Calculated properties

## Tl2MoF5 (C2/c), anion: F
r2SCAN+U results
hydrolysis energy (forming HF): 0.50 eV per H₂O